Calculated properties

gaseous NbF4(OtBu), name: (tert-butoxo)tetrafluoroniobium by ωB97X-D3(BJ) -> Hirshfeld charge on the Nb atom 1.07 e, least positive Hirshfeld charge on one F atom -0.28 e, most positive Hirshfeld charge on one F atom -0.26 e, Hirshfeld charge on the tert-butoxo ligand 0.00 e
gaseous Nb(SiMe3)Cl4⁻, doublet, anion of: tetrachloro(trimethylsilyl)niobium by ωB97X-D3(BJ) -> Hirshfeld charge on the Nb atom 0.48 e, Hirshfeld charge on the trimethylsilyl ligand -0.26 e, least positive Hirshfeld charge on one Cl atom -0.33 e, most positive Hirshfeld charge on one Cl atom -0.27 e, Hirshfeld spin population on the Nb atom 0.82, Hirshfeld spin population on the trimethylsilyl ligand 0.03